Computed values

PBE predicts that TaNbCN (space group R3m) has a volume of 11.2 Å^3/atom. B3LYP gives CdSnO3 (space group Cm) a calculated VBM–CBM gap of 0.43 eV. In the lab, CdSnO3 (perovskite) shows a band gap of 3.0 eV. PW91 predicts that orthorhombic intermetallic Re₃Co₅ (space group Pmm2) (+2.4% biaxial strain in the (010) plane) has a density of states within about 0.2 eV of the Fermi energy of 1.017 states/eV per atom, a spin polarization near the Fermi level of -21.91 % and a highest spin moment of any atom of 1.388 μ_B. PBEsol predicts that orthorhombic InGa₂PAs₂ (space group Imm2) has a bulk modulus B of 69 GPa. HSE06@PBE predicts that rhombohedral Ag₂TaSbO₆ (space group R-3) (+1.8% shear strain between [1-100] and [0001]) has a calculated Eg^dir of 3.438 eV. optB88-vdW predicts that Nb2WCrN4 (space group Fmm2) has a density of states within about 0.4 eV of the Fermi energy of 0.327 states/eV per atom, a spin polarization near the Fermi level of 28.88 % and a highest spin moment of any atom of 1.381 μ_B. PBEsol predicts that cubic intermetallic Ti₂CrPt (space group Fm-3m) has a calculated VBM–CBM gap of 0.00 eV. r²SCAN gives orthorhombic intermetallic Ag₃CuIn₄ (space group Pmm2) a density of states within about 0.2 eV of the Fermi energy of 0.324 states/eV per atom. HSE06 predicts that Ta3VS8 (space group P3m1) has a net magnetization of 0.13 Bohr magnetons per atom. rev-vdW-DF2 gives tetragonal zinc copper tin oxide (ZnCu₂SnO₄) (space group P4mm) (at 4.5 GPa) a density of states within about 0.2 eV of the Fermi energy of 0.321 states/eV per atom. PBEsol gives rhombohedral B₆O (space group R-3m) (remark: doubtful) a directionally averaged hole effective mass (harmonic mean) of 0.542 mₑ. PBEsol gives cubic yttrium titanium sulfide (YTiS₃) (space group Pm-3m) a calculated VBM–CBM gap of 0.00 eV. PBEsol gives trigonal Ge₂As₂Te₅ (space group P-3m1) (P-3m1 order with 43% unlike pairs) (remark: doubtful: it includes the strain energy of another functional's geometry) a formation enthalpy of -0.01 eV/atom. PBE predicts that TaMo (space group Cmmm) (+1.5% biaxial strain in the (100) plane) has a volume of 17.2 Å^3/atom. TPSS predicts that monoclinic Nb₃AsP₂ (space group Cm) (Cm order with 25% unlike pairs) (remark: doubtful: it includes the strain energy of another functional's geometry) has a formation enthalpy of -0.93 eV/atom. PW91 gives trigonal zirconium chromium nitride (ZrCrN₂) (space group P-3m1) (remark: not the ground state; doubtful: it includes the strain energy of another functional's geometry) a formation enthalpy of -1.10 eV/atom.